First-principles data

delta-gallium(II) selenide, sheet, 2-layer by PBEsol+D3(BJ) => cleavage energy 0.48 J/m2
palladium bismuth selenide (Pd5BiSe) [P4/mmm, no. 123], neutral vacancy on the Bi sublattice (V_{Bi}), relative to the pure elements, supercell of 28 atoms by TM (remark: doubtful: it includes the strain energy of another functional's geometry) => formation energy 2.95 eV
Ag-Cu compound Ag3Cu [P4/nmm, no. 129], (100) surface plane, 8.5 Å slab by r2SCAN+SOC (remark: doubtful: it includes the strain energy of another functional's geometry) => surface energy 1.20 J/m2
cesium potassium sulfide (Cs3KS2) [P-4m2, no. 115], Se on the S site (Se_{S}), site fraction 1/8 by DFT-PBEsol => substitution energy -0.03 eV
gallium aluminum nitride (Ga3AlN4) [R3m, no. 160], (11-20) surface plane, 7.9 Å slab by hybrid DFT (HSE06) => surface energy 2.06 J/m2
Fe-Co-Ni compound FeCo2Ni2 [R3m, no. 160] by DFT-PBEsol => lowest optical phonon at the zone centre (negative if imaginary) 75.75 cm⁻¹
Pb3S2Se (010) [Immm, no. 71], 12.0 Å slab by HISS => theoretical band gap 2.03 eV
Mg2VIn3S8 [R-3m], neutral V interstitial, 28-atom cell, from the pure elements by WC (remark: doubtful: it includes the strain energy of another functional's geometry) => formation energy 0.61 eV